Computed values

| Compound | Space group | Functional | Calculated E_gap [eV] |
|---|---|---|---|
| CsHSe | P21/m | GW (G0W0@r²SCAN) | 4.90 |